crystal, symmetry, functional, result
cubic SrLaAg2, "Fm-3m, no. 225", r²SCAN, mean atoms-in-molecules (AIM) charge on Sr 1.28 e; mean atoms-in-molecules (AIM) charge on La 1.30 e; mean atoms-in-molecules (AIM) charge on Ag -1.29 e
SrPb2(BO3)2, P-3, r2SCAN+rVV10, B–O nearest-neighbor distance 1.38 Å; Pb–O nearest-neighbor distance 2.20 Å; Sr–O nearest-neighbor distance 2.50 Å
monoclinic Ag2ZrS3, "C2/m, no. 12", r²SCAN, effective hole mass parallel to b 0.85 m_0; mh* at 17° from [10−1] 2.2 m_0; mh* at 32° from [101] 13 m_0
Nb2CrSi2, P4/mbm, r²SCAN, calculated electronic band gap 0.00 eV
cubic Y2IrAg, "Fm-3m, no. 225", r²SCAN, electronic density of states at the Fermi level N(EF) 0.56 per eV per atom
Cu2CdGeTe2S2, C2, r²SCAN, stiffness coefficient c46 0.4 GPa
orthorhombic SrPd2Ag2Al, "Cmmm, no. 65", r²SCAN, 4d-projected local density of states at the Fermi level per eV per strontium atom 0.42; 4d-projected local density of states at the Fermi level per eV per palladium atom 0.20; 4d-projected local density of states at the Fermi level per eV per silver atom 0.065; 3p-projected local density of states at the Fermi level per eV per aluminum atom 0.77
monoclinic SnN2I2, "C2/m, no. 12", r2SCAN+rVV10 shifted to the HSE06 gap, RI at 589 nm (along c) 2.37; refractive index at 589 nm for light polarized along b 2.52; refractive index na at 589 nm 2.55
Cu5Au6Al, P2/m, r²SCAN, ρ × λ (worst axis) 9.92 ×10⁻¹⁶ Ω m²
tetragonal YFe2Al2C, "P4/mmm, no. 123", r²SCAN, ρ × λ (worst axis) 22.7 ×10⁻¹⁶ Ω m²
tetragonal BaCoZnP, "P4/nmm, no. 129", r2SCAN+rVV10, magnetic moment at the Co site 0.54 μ_B
Zr4SnC2Bi, P-6m2, r²SCAN, Vzz at the Sn nucleus -34.2 ×10²¹ V/m²; (Vxx − Vyy)/Vzz at the Sn site 0.00; Vzz at the C nucleus 0.15 ×10²¹ V/m²; (Vxx − Vyy)/Vzz at the C site 0.00; Vzz at the Bi nucleus -53.7 ×10²¹ V/m²; (Vxx − Vyy)/Vzz at the Bi site 0.00